First-principles data

formula & space group & system & functional & mean atomic volume [A^3/atom] \\
\hline
MgY₂ & I4/mmm, #139 & (100) biaxial strain, ε = +0.75% & MEAM (force field) & 29 \\